Computed values

Compound	System	Theory	Remark	Hole optical mass from rigid-band filling of the pure host to the same carrier concentration [m0]	Unscreened plasmon energy of the undoped host at matched hole density in the rigid-band approximation (RBA) [eV]
3C-SiC:Ga (F-43m, 0.926% of Si sites, [Ga] = 4.5×10²⁰ cm⁻³)	regularly spaced neutral dopants, constrained to the pristine r2SCAN cell, no SO coupling	LAK on r2SCAN geometries	the same calculation in HSE06 missed its lab check	0.686	0.949